First-principles data

Task: estimate the r²SCAN result for a neutral vacant As site (VAs) (site 2 of 2) in In3PAsSb in Pm, no. 6 (24-atom supercell).
Answer: mean outward displacement of first-shell atoms from the defect site -0.199 Å and maximum host-atom displacement Δr_max 0.771 Å

Q: What does r²SCAN give for a neutral Ba-on-La antisite (site 1 of 2) in BaLa5S8 in I-4 (28-atom cell)?
A: The mean outward displacement of first-shell atoms from the defect site is 0.102 Å and the maximum host-atom displacement Δr_max is 0.121 Å.

Task: estimate the PBEsol result for a neutral Te vacancy (site 4 of 4) in In7GaTe8 in C2 (32-atom cell).
Answer: mean outward displacement of first-shell atoms from the defect site -0.457 Å and maximum host-atom displacement Δr_max 0.517 Å

Q: What does HSE06 give for a neutral vacant S site (VS) in Cs2Al2P2S in C2/m, no. 12 (35-atom supercell)?
A: The mean outward displacement of first-shell atoms from the defect site is -0.197 Å and the maximum host-atom displacement Δr_max is 0.197 Å.

Task: estimate the r²SCAN result for a neutral Co antisite on the Ga site (Co_Ga) in V2CoGa in P4/mmm, no. 123 (32-atom supercell).
Answer: mean outward displacement of first-shell atoms from the defect site -0.049 Å and maximum host-atom displacement Δr_max 0.087 Å

Q: What does r²SCAN give for a neutral Mg antisite on the Pd site (MgPd) (site 1 of 4) in Mg2Pd9Au in P4/mmm, no. 123 (24-atom supercell)?
A: The mean outward displacement of first-shell atoms from the defect site is -0.006 Å and the maximum host-atom displacement Δr_max is 0.018 Å.

Q: What does r2SCAN+rVV10 give for a neutral vacant S site (VS) (site 4 of 7) in Mo3Re2S7Te3 in Cm, no. 8 (30-atom supercell)?
A: The mean outward displacement of first-shell atoms from the defect site is 0.314 Å and the maximum host-atom displacement Δr_max is 1.986 Å.

Q: What does r²SCAN give for a neutral vacant Ga site (VGa) (site 1 of 3) in Ga3AlAsSb3 in P1, no. 1 (32-atom supercell)?
A: The mean outward displacement of first-shell atoms from the defect site is -0.232 Å and the maximum host-atom displacement Δr_max is 0.303 Å.

Task: estimate the r²SCAN result for a neutral Sc antisite on the La site (ScLa) (site 2 of 2) in La3Y12Sc in P4/mmm, no. 123 (32-atom supercell).
Answer: mean outward displacement of first-shell atoms from the defect site -0.064 Å and maximum host-atom displacement Δr_max 0.116 Å

Q: What does r²SCAN give for a neutral vacant Ti site (VTi) (next to 2 Ge, 3 Si and 10 Ti) in ordered Ti5Ge1.5Si1.5 in Amm2, no. 38 (32-atom supercell)?
A: The mean outward displacement of first-shell atoms from the defect site is 0.001 Å and the maximum host-atom displacement Δr_max is 0.105 Å.

Task: estimate the r²SCAN result for a neutral vacant Ir site (VIr) (4-fold site) in Sr2Ir3AgGa4 in P-4m2, no. 115 (30-atom supercell).
Answer: mean outward displacement of first-shell atoms from the defect site 0.146 Å and maximum host-atom displacement Δr_max 0.148 Å

Q: What does r²SCAN give for a neutral vacant Ta site (VTa) (site 4 of 5) in Hf2Ta5MoC6 in P1, no. 1 (28-atom supercell)?
A: The mean outward displacement of first-shell atoms from the defect site is 0.055 Å and the maximum host-atom displacement Δr_max is 0.139 Å.

Task: estimate the r²SCAN result for a neutral W antisite on the Nb site (WNb) in NbWGeSi3 in P4mm, no. 99 (24-atom supercell).
Answer: mean outward displacement of first-shell atoms from the defect site -0.022 Å and maximum host-atom displacement Δr_max 0.029 Å

Q: What does r²SCAN give for a neutral As antisite on the Ga site (AsGa) (site 2 of 3) in In3Ga3N4As2 in P3m1, no. 156 (36-atom supercell)?
A: The mean outward displacement of first-shell atoms from the defect site is 0.257 Å and the maximum host-atom displacement Δr_max is 0.265 Å.

Q: What does r²SCAN give for a neutral vacant Ir site (Va_Ir) (site 2 of 3) in La2VIr4Si3 in P-4m2, no. 115 (30-atom supercell)?
A: The mean outward displacement of first-shell atoms from the defect site is -0.024 Å and the maximum host-atom displacement Δr_max is 0.073 Å.

Q: What does r²SCAN give for a neutral vacant vanadium site (Va_V) in SrV2O5 in P21/m, no. 11 (32-atom supercell) (remark: doubtful: a label or description may not fit the structure that was computed)?
A: The mean outward displacement of first-shell atoms from the defect site is 1.185 Å.

Q: What does r²SCAN give for a neutral vacant Ru site (VRu) (site 5 of 8) in ordered W0.75Mo0.25Ru3 in Pmm2, no. 25 (32-atom supercell)?
A: The mean outward displacement of first-shell atoms from the defect site is -0.021 Å and the maximum host-atom displacement Δr_max is 0.056 Å.

Q: What does r²SCAN give for a neutral vacant Ir site (VIr) (site 1 of 2) in NbWIr6 in P-6m2, no. 187 (24-atom supercell)?
A: The mean outward displacement of first-shell atoms from the defect site is -0.023 Å and the maximum host-atom displacement Δr_max is 0.085 Å.

Task: estimate the r²SCAN result for a neutral vacant Ir site (VIr) in antifluorite potassium hexabromoiridate(IV) (36-atom supercell).
Answer: mean outward displacement of first-shell atoms from the defect site 0.153 Å and maximum host-atom displacement Δr_max 0.470 Å

Q: What does r²SCAN give for a neutral vacant Ni site (VNi) (site 1 of 4) in PtNi4CuAl6 in P4mm, no. 99 (24-atom supercell)?
A: The mean outward displacement of first-shell atoms from the defect site is -0.015 Å and the maximum host-atom displacement Δr_max is 0.034 Å.

Task: estimate the r²SCAN result for a neutral Li antisite on the Si site (LiSi) in LiScNiSi in F-43m, no. 216 (32-atom supercell).
Answer: mean outward displacement of first-shell atoms from the defect site 0.058 Å and maximum host-atom displacement Δr_max 0.097 Å

Task: estimate the r²SCAN result for a neutral Cu vacancy in Rh4CuZn3 in I4/mmm (32-atom cell).
Answer: mean outward displacement of first-shell atoms from the defect site -0.099 Å and maximum host-atom displacement Δr_max 0.145 Å

Q: What does r²SCAN give for a neutral vacant Ta site (VTa) in Zr5TaSb2 in C2/c, no. 15 (32-atom supercell)?
A: The mean outward displacement of first-shell atoms from the defect site is -0.005 Å and the maximum host-atom displacement Δr_max is 0.178 Å.

Q: What does r²SCAN give for a neutral Bi antisite on the Sr site (BiSr) in Sr2Bi2O5 in P21/c, no. 14 (36-atom supercell)?
A: The mean outward displacement of first-shell atoms from the defect site is -0.127 Å and the maximum host-atom displacement Δr_max is 0.352 Å.

Q: What does r²SCAN give for a neutral Y antisite on the Ga site (YGa) in Y4Ga2O in I4/mmm, no. 139 (35-atom supercell)?
A: The mean outward displacement of first-shell atoms from the defect site is 0.191 Å and the maximum host-atom displacement Δr_max is 0.373 Å.

Q: What does PBEsol give for a neutral vacant Pt site (VPt) (next to 4 Co, 4 Ni and 4 Pt) in CoPt2Ni2 in I4mm, no. 107 (25-atom supercell)?
A: The mean outward displacement of first-shell atoms from the defect site is -0.049 Å and the maximum host-atom displacement Δr_max is 0.058 Å.

Q: What does r²SCAN give for a neutral Y-on-Al antisite (9-fold site) in Y3PdAl5 in P31m (27-atom cell)?
A: The mean outward displacement of first-shell atoms from the defect site is 0.113 Å and the maximum host-atom displacement Δr_max is 0.153 Å.

Task: estimate the r²SCAN result for a neutral vacant Ru site (VRu) (12-fold site) in YRu6As4 in P-6m2, no. 187 (33-atom supercell).
Answer: mean outward displacement of first-shell atoms from the defect site -0.017 Å and maximum host-atom displacement Δr_max 0.065 Å

Q: What does r²SCAN give for a neutral vacant Nb site (VNb) (site 3 of 5) in ordered NbAs0.375P0.625 in Cmm2, no. 35 (32-atom supercell)?
A: The mean outward displacement of first-shell atoms from the defect site is 0.006 Å and the maximum host-atom displacement Δr_max is 0.059 Å.

Q: What does r²SCAN give for a neutral Mo antisite on the Ni site (MoNi) (site 1 of 2) in D022 MoNi3 (36-atom supercell)?
A: The mean outward displacement of first-shell atoms from the defect site is 0.039 Å and the maximum host-atom displacement Δr_max is 0.065 Å.

Task: estimate the r²SCAN result for a neutral Al vacancy in Hf2AlSi2 in Immm (30-atom cell).
Answer: mean outward displacement of first-shell atoms from the defect site -0.210 Å and maximum host-atom displacement Δr_max 0.215 Å

Task: estimate the r²SCAN result for a neutral Pd antisite on the Ge site (PdGe) (site 2 of 3) in Y2Pd3RhGe4 in P-4m2, no. 115 (40-atom supercell).
Answer: mean outward displacement of first-shell atoms from the defect site -0.001 Å and maximum host-atom displacement Δr_max 0.196 Å